DFT results

| compound | system | theory | remark | result |
|---|---|---|---|---|
| hydroxylated hexagonal La2O3(0001) (10.0 OH/nm²) | surface O atom (bonded to 2 La, and to W of the adsorbate; 0.2 Å above the adsorbate-free surface's top heavy atom) beside the adsorbed product of the step O-H* + WF6 → O-WF5* + HF, adsorbed at an areal density of 0.83/nm² | PBEsol ΔSCF on r²SCAN+rVV10 geometries | its lab check passed, but had no case like this; one of several forms of this termination; the surface is metastable, as it has a lower form; the substrate's O line converged slowly; the product may have lower forms; a little less sure, as it converged slowly | XPS chemical shift of O 1s from the substrate component 1.68 eV |
| simulation model 2 of a non-crystalline SiO2 layer over non-crystalline InGaZnO4 | O atom (bonded to 2 Si at 1.62 to 1.64 Å and 1 In at 2.48 Å; 5.0 Å from the defect's centre; 0.5 Å into the amorphous SiO2 from the interface) at an O vacancy (charge 0; 2.9 Å into the amorphous SiO2 from the interface) in a stack | HSE06 ΔSCF | atoms' shifts narrowly missed their lab check; one small model of the interface; includes a wider rearrangement of the stack; atoms move off their sites; the carrier is trapped on other atoms nearby; not converged with the cell's size | O 1s BE shift vs. the same atom without the defect 1.79 eV |
| (101) surface of α-cristobalite SiO2 with a single-silanol density of 4.9 nm⁻² | O atom (in CHFeO2; bonded to C and Fe; accepting an H bond from O; one of 2 alike) of the adsorbed product of the step O-Fe(C5H5)* + HCOOH → O-Fe(O2CH)* + CpH (earlier: FeCp2 binds at O-H and loses Cp as CpH), adsorbed at an areal density of 0.61/nm² | PBEsol ΔSCF on r²SCAN+rVV10 geometries | not checked against measurements; the product may have lower forms; less sure, as electrons probably drifted into a level that the hole pulls down | O 1s binding energy shift relative to O bonded to C in gas-phase HCOOH -0.86 eV |
| β-Si3N4(0001) (6.0 NH2/nm², 6.0 NH/nm²) | O atom (in a molecule with no bond to the surface; bonded to C; one of 6 alike) of intact adsorbed dicobalt hexacarbonyl tert-butylacetylene, adsorbed at an areal density of 0.67/nm² | PBEsol ΔSCF on r²SCAN+rVV10 geometries | not checked against measurements; less sure, as electrons probably drifted into a level that the hole pulls down | core-level O 1s binding-energy shift (relative to O bonded to C in gaseous CCTBA) -1.04 eV |